Simulation summary

- LiBa$_4$Nb$_3$O$_{12}$ (space group Im-3m, #229): WC (remark: doubtful: it includes the strain energy of another functional's geometry) formation enthalpy -3.07 eV atom⁻¹
- SbIn$_3$O$_6$ (space group P2$_1$/m, #11): PBEsol (remark: doubtful: it relaxed to a cell whose proportions differ from the given one's by over 8%) hole eff. mass (directional harmonic avg.) 1.759 m₀
- In$_3$TiSn$_2$O$_6$ (space group C2/m, #12): PBEsol electronic DOS in a window of about ±0.4 eV centered on the Fermi energy 0.198 states/eV per atom
- Fe$_4$CuPd$_2$Ni (space group P4/mmm, #123): MACE-MPA-0 (machine-learned potential) G$_H$ 59.00 GPa, modulus of elasticity (Hill average) 156.9 GPa, C11 257.8 GPa, C12 61.03 GPa, C13 127.7 GPa, C33 239.2 GPa
- V$_4$W (space group R-3m, #166): BLYP calculated bandgap 0.00 eV
- SrB$_2$PtO$_6$ (space group R-3, #148), biaxial ε$_∥$ = -3.6%, (0001) plane: r2SCAN CBM effective mass 2.22 m₀
- V$_2$W$_2$Mo$_3$ (space group C2/m, #12), biaxial ε$_∥$ = -0.75%, (001) plane: PET-OMAD-S (machine-learned potential) average volume per atom 14.7 Å³/atom
- Nb$_2$Ru$_7$Co (space group P3m1, #156): HSE06 net spin moment 0.23 μ_B/atom